BEEF-vdW predicts that LaAu₂AgAl₂ (space group No. 164) has a density of electronic states g(E) within roughly 0.4 eV on either side of the Fermi level of 0.509 states/eV per atom.
HISS predicts that Ir substituting for Pd in Pd2In3 (space group P-3m1) (1 in 12) has a density of electronic states g(E) within roughly 0.4 eV on either side of the Fermi level of 0.264 states/eV per atom.
HSE predicts that CoIn₆ (space group No. 123) has a density of electronic states g(E) within roughly 0.4 eV on either side of the Fermi level of 0.502 states/eV per atom.
r2SCAN-L predicts that Au replacing Pt (next to 11 Pt and 1 Ti) in TiPt₈ (space group No. 139) (12.5% Au) has a density of electronic states g(E) within roughly 0.4 eV on either side of the Fermi level of 0.806 states/eV per atom.